DFT results

1. RbF3 (R-3m): r²SCAN+rVV10 average volume per atom 16 A^3/atom
2. Cs2TiAs2 (Ibam): r²SCAN+rVV10 mass per unit volume 4.20 g/cm^3, ΔE vs. competing phases -67 meV/atom, cohesive energy 3.35 eV per atom
3. LaThP2 (R-3m): DFT-PBEsol average volume per atom 25 A^3/atom
4. LiSH (Ama2): r²SCAN+rVV10 formation energy -0.9 eV per atom [observed: LiSH (phase not stated): formation enthalpy -60.1 kcal/mol (298 K)]
5. Zr3P (I-4): DFT-r2SCAN spin polarization of the current (negative for minority spin) 0.0 %, lowest Drude plasma frequency in any crystal direction 1.24 eV, maximum plasma frequency over all directions 1.75 eV, product of bulk resistivity and electron mean free path 43.7 10⁻¹⁶ Ω m², best-axis ρλ product 29.1 10⁻¹⁶ Ω m², ρ0λ along the worst transport axis 58.5 10⁻¹⁶ Ω m²
6. Ca3P (Pnma): DFT-r2SCAN spin polarization of the current (negative for minority spin) 86 %, lowest Drude plasma frequency in any crystal direction 0.66 eV, maximum plasma frequency over all directions 1.37 eV, product of bulk resistivity and electron mean free path 108.4 10⁻¹⁶ Ω m², best-axis ρλ product 66.4 10⁻¹⁶ Ω m², ρ0λ along the worst transport axis 238.6 10⁻¹⁶ Ω m²
7. TeO2 (Pbcn): r²SCAN+rVV10 total magnetic moment per atom 0.0 Bohr magnetons per atom
8. YGaS3 (R3m): r²SCAN+rVV10 largest principal effective mass of holes 8.94 m_e, energy separation to the next band at the valence band maximum 0.00 eV, minimum CB to CB+1 separation ΔE_min around the CBM 2.84 eV, smallest separation ΔE_min to the next band for near-edge hole states 0.00 eV, energy of the lowest opposite-spin conduction state above the conduction band minimum 0.00 eV, magnitude of the exchange splitting of the valence band edge 0.00 eV